DFT results

formula  system  functional  remark  EB(O 1s) − ⟨EB(O 1s, defect-free film)⟩ [eV]
reduced-density amorphous InGaZnO₄ (ρ = 5.53 g cm⁻³)  O atom (neighbours Ga at 1.88 Å (which has 4 O), Ga at 1.89 Å (5 O), Ga at 1.93 Å (5 O)), pristine, quenched model 7  HSE06 ΔSCF on r2SCAN geometries  not checked against measurements; a learned potential made the glass  0.43